a-InGaO (In:Ga = 1:5), Ga atom (bonded to 6 O at 1.93 to 2.04 Å), defect-free, quenched sample 7 by r2SCAN with semicore states (remark: such values missed their lab check; a learned potential made the glass) => quadrupole coupling C_Q of ⁷¹Ga -4.3 MHz
Mg_2/m-HfO2(-111) (clean surface), lowest form found, unreacted with the surface by PBEsol (remark: the same calculation in r2SCAN+rVV10 missed its lab check; rests on an intact structure that is metastable against reacting with the surface) => binding energy per atom against isolated adatoms (positive if bound) 0.04 eV, energy to detach one atom as an isolated adatom 0.07 eV
HCl-induced splitting of VO(OH)2-OVO(OH)2 (V2O5 model cluster) at its V–O bond under aqueous conditions, 3 further explicit waters, etchant at 1 mol/L, its parts already together, a path on which the metal first binds the new group by PBE0-D3(BJ)/SMD//B3LYP-D4 (remark: this method missed its lab check; includes the metal's uptake of water; the metal may hold too few waters; forms with a further bridge, which can be much lower, were left out) => Gibbs energy of the first transition state relative to the separated reactants (V-Cl forms, 25 °C) 44.6 kJ/mol, Gibbs energy of the first intermediate relative to the separated reactants (with the bond whole and a new group other than water on the metal, 25 °C) -6.0 kJ/mol, Gibbs energy of the second transition state relative to the separated reactants (H transfer, 25 °C) 35.1 kJ/mol, Gibbs energy of the second intermediate relative to the separated reactants (with the bond whole and a new group other than water on the metal, 25 °C) 31.8 kJ/mol, Gibbs energy of the third transition state relative to the separated reactants (V-O breaks, 25 °C) 49.1 kJ/mol
a-GaZnO (Ga:Zn = 1:1), nearest metal to an H on metal at an O vacancy holding two H (charge 0) by r2SCAN (remark: such values missed their lab check; a learned potential made the glass; some sites include a lasting rearrangement of the glass) => size of the quadrupole coupling C_Q of ⁶⁷Zn (mean over 7 sites where that is Zn) 19.5 MHz, size of the quadrupole coupling C_Q of ⁶⁷Zn (lowest of 7 sites where that is Zn) 11.1 MHz, size of the quadrupole coupling C_Q of ⁶⁷Zn (highest of 7 sites where that is Zn) 30.6 MHz, scatter (1σ) of the size of the quadrupole coupling C_Q of ⁶⁷Zn (over 7 sites where that is Zn) 6.0 MHz, size of the quadrupole coupling C_Q of ⁷¹Ga (mean over 9 sites where that is Ga) 20.0 MHz, size of the quadrupole coupling C_Q of ⁷¹Ga (lowest of 9 sites where that is Ga) 8.8 MHz
ZrAl (space group Cmcm), interstitial N next to a vacancy of Zr, in a hole beside the vacant site by LAK + defect scattering theory (remark: not checked against measurements; another form has nearly the same energy) => residual resistivity in the dilute limit (averaged over directions) 52.3 μΩ cm per at.%
the reaction CH3OH* → CH2OH* + H* on Ru(0001) precovered with 5.9 CO per nm², 1.02 nm² cell by RPBE//rev-vdW-DF2 (remark: any barrier to entering the layer is left out) => energy of the transition state relative to the gas-phase reactant 0.96 eV
clean TiN(100), surface Ti atom (bonded to 5 N and H; 0.2 Å below the adsorbate-free surface's top heavy atom) beside the adsorbed product of the step Ta(NtBu)(NEt2)3 → Ta(NtBu)(NEt2)2* + NEt2*, coverage 0.86 per nm² by RPBE ΔSCF on r2SCAN+rVV10 geometries (remark: its lab check passed, but had no case like this; the product may have lower forms) => core-level Ti 2p3/2 binding-energy shift (relative to the substrate's own line) -0.04 eV
Mg solute atom at the [1-10]-axis Σ11 symmetric tilt CSL boundary on the (332) plane of fcc Al, one solute atom per 1.12 nm² by PBEsol (remark: only its sign in r2SCAN was checked against measurements) => Rice-Wang change in the work of separation per solute atom (negative if embrittling) (solute left where the cleavage finds it) -0.05 eV
cubic diamond (carbon), substitutional Se, charge -1, spin 1/2, about Cs symmetry, nucleus: C with 4 C at 1.51 to 1.55 Å, 3.78 Å from the atom with the most spin, mean of 2 alike by r2SCAN on HSE06 geometries (remark: this charge is never the stable one; probably depends on the cell's size; in a test radical the isotropic part was over 25% off the all-electron value) => isotropic ¹³C hyperfine coupling a 24.7 MHz, axial ¹³C hyperfine coupling b (A∥ = a + 2b) 1.03 MHz
clean TiC(100) surface, ordered monolayer of the amine C4H11N (R-NH2 → RNH2*, R = butyl), 3.57 molecules per nm², 1 per cell by rev-vdW-DF2 (remark: this kind of calculation missed its lab check; such tilts were far too large) => tilt of the tails from the surface normal 63 degrees
transition state in the aqueous oxidation of the Si-H bond of Si(OSiH3)3-H (a cluster model of silicon's native oxide) by Cl2, 3 further explicit waters, etchant at 1 mol/L, one-step oxidation; at this point: Si-O forms, H-Cl forms, Si-H breaks, Cl-Cl breaks and H transfer by ωB97M-V/SMD//B3LYP-D4 => Si-H Wiberg bond order (bond to the leaving group) 0.82, intrinsic atomic orbital charge on the central Si 1.61 e, intrinsic atomic orbital charge on the leaving H -0.22 e, Si-O Wiberg bond order (forming bond) 0.32
hexagonal Ti5Si3 (pentatitanium trisilicide) (space group P63/mcm), substitutional Rh impurity at the Ti site, the lowest of the inequivalent sites by RPBE on r2SCAN geometries (remark: not checked against measurements) => solution energy (against bulk Rh and bulk Ti) 0.01 eV
a-SiO2 functionalized with OH at 4.1 groups/nm², Sb atom (in C2H6NSb; bonded to N, and to 2 O of the surface) of the adsorbed product of the step O-H* + O-Sb(NMe2)2* → (O)2Sb(NMe2)* + HNMe2 (earlier: Sb(NMe2)3 binds at O-H and loses NMe2 as HNMe2), coverage 0.69 per nm² by PBEsol ΔSCF on r2SCAN+rVV10 geometries (remark: not checked against measurements; one small patch, and a learned potential made the glass; the surface is metastable, as it has a lower form; the product may have lower forms; less sure, as electrons probably drifted into a level that the hole pulls down) => core-level Sb 3d5/2 binding-energy shift (relative to Sb bonded to 3 N in gaseous Sb(NMe2)3) 1.21 eV
the reaction Cu(cod)* → Cu(cyclo[CH2CH2CHCHCH2CHCHCH])* + H* on Al/Cu-terminated θ-CuAl2(101), cod: 1,5-cyclooctadiene by harmonic transition-state theory on r2SCAN+rVV10//rev-vdW-DF2 (remark: the same calculation in rev-vdW-DF2 missed its lab check on barriers) => log10 of the forward rate constant in s⁻¹ (200 °C) 4.4, log10 of the forward rate constant in s⁻¹ (300 °C) 5.7, log10 of the forward rate constant in s⁻¹ (400 °C) 6.7, log10 of the backward rate constant in s⁻¹ (300 °C, per site at unit coverages) 3.9
polar orthorhombic Hf0.5Zr0.5O2 (space group Pca2_1) with 3.12% of the cations replaced by Ge and 3.12% by Ti, stress-free, one quasi-random Hf15Zr15GeTiO64 cell, uniform polarization reversal with oxygen crossing the cation planes, through Pbcm by LDA (remark: the same calculation in r2SCAN+rVV10 missed its lab check; real films switch at far lower fields) => intrinsic coercive field from the path's steepest slope (forward) 16.2 MV/cm, intrinsic coercive field from the path's steepest slope (backward) 15.9 MV/cm
the reaction Ni(CH2CHCH2)2* → Ni(CH2CHCH2)(CH2CHCH)* + H* on Al/Ni-terminated NiAl(110) precovered with 12.8 Al per nm², 0.94 nm² cell by rev-vdW-DF2 (remark: the surface itself rearranges) => C-H distance in the transition state (breaking bond) 1.45 Å, magnitude of the transition state's imaginary frequency (rigid slab) 987 cm-1, net Bader charge on the adsorbate in the transition state -3.41 e, zero-point correction to the forward barrier -0.22 eV
pristine (010) surface of β-Ga2O3, ordered monolayer of the phosphonic acid C18H39O3P (R-PO(OH)2 → RPO3H* + H*, R = octadecyl, H* on a surface anion), 4.37 molecules per nm², 3 per cell by r2SCAN+rVV10 on rev-vdW-DF2 geometries (remark: not checked against measurements; the uncoated surface has a lower, rebuilt form; protons moved, so the layer isn't quite the equation's product) => reaction energy per molecule (from the uncoated surface and the gas, negative if favourable) -5.00 eV
sapphire (alumina), substitutional Nb impurity at the Al site, net spin 1 μB at charge +1 and 2 μB at charge 0 by HISS (remark: such values missed their lab check) => relaxation energy (charge +1, from the geometry of charge 0) 1.23 eV, Huang Rhys factor (charge +1, from the geometry of charge 0) 15, effective phonon energy (charge +1, along the +1/0 configuration coordinate) 75 meV, relaxation energy (charge 0, from the geometry of charge +1) 1.26 eV, Huang Rhys factor (charge 0, from the geometry of charge +1) 16, effective phonon energy (charge 0, along the +1/0 configuration coordinate) 72 meV
anatase TiO2(101) covered with 10.3 F per nm², reaction Ti* + 4 F* + 4 Ga(NMe2)3(g) → Ti vacancy + Ti(NMe2)4(g) + 4 GaF(NMe2)2(g) at a top Ti atom (originally bonded to 4 O and 2 F), 1.16 nm² cell by RPBE//r2SCAN+rVV10 (remark: r2SCAN+rVV10 missed its lab check on which materials etch) => overall reaction energy per atom removed 2.17 eV
fluorinated wurtzite ZnO(10-10) with 11.9 F/nm², ligand transfer F* + SiFCl3 → Cl* + SiF2Cl2, which hands Cl to a top Zn atom (originally bonded to 4 F and 1 O), 1.34 nm² cell by r2SCAN+rVV10 (remark: the surface is metastable, as it has a lower form) => length of the new Cl-Zn bond in the product 2.29 Å
thermal ALD of Mo2N on Mo/N-terminated β-Mo2N(001) from Mo((CH3)3CN)2(N(CH3)2)2, then N2H4, doses: 10 Pa for 2 s then 100 Pa for 10 s, with 5 s purges by a mean-field microkinetic model on RPBE//rev-vdW-DF2 (worse than guessing on published processes) (remark: this model missed its lab check; the model lacks some of a nitride's states, so a lack of growth may be false; the model has no sink for the precursor's carbon, so any that stays limits growth; saturation is unsure, as dense layers rebuild the surface; no growth of Mo2N; that may be false, as this functional puts deposition too far uphill) => net Mo growth per cycle (400 °C) 0.00 atoms/nm², net N growth per cycle (400 °C) 0.00 atoms/nm²
reactant complex of the gas-phase abstraction MoHCp(CO)3 + CH3 → MoCp(CO)3 + CH4, doublet by ωB97X-D3(BJ) => entropy at 298 K and 1 bar relative to the separated reactants -92.5 J/(mol K), total Hirshfeld charge on the first reactant's atoms -0.01 e, net spin population on the first reactant's atoms 0.03
amorphous SiO2 on monolayer MoS2, added F atom (bonded to 3 Mo at 2.20 Å; 1.9 Å into the monolayer MoS2 from the interface) at an S vacancy with added 2 F (charge 0; 0.8 Å into the monolayer MoS2 from the interface) in a stack by r2SCAN ΔSCF on HSE06+D3(BJ) geometries (remark: atoms' shifts narrowly missed their lab check; one small model of the interface) => core-level F 1s binding energy (from the valence band maximum of monolayer MoS2, calibrated to one measured line) 684.93 eV
cubic RuAl (ruthenium aluminide) (space group Pm-3m), random distribution of Ar on the Ru sublattice, 2.8 per 100 lattice sites, or 6% of the Ru sites by PBEsol => density of states at the Fermi level 0.75 states/(eV atom)